r²SCAN, of the electrons alone, at long wavelengths predicts that Sr2YSbO6 [Fm-3m] has a refraction index of 1.920 and a n_max − n_min of 0.000.

r²SCAN+rVV10 gives Mg2InTe2I3 [P3m1] a conduction-band density of states effective mass of 0.87 m_0, a m*_e along the lightest axis of 0.36 m_0, an electron effective mass in the heaviest direction of 2.60 m_0, an energy separation to the next conduction band at the CBM of 1.61 eV, a DOS effective mass m_d* for holes of 2.99 m_0 and a smallest principal effective mass of holes of 1.02 m_0.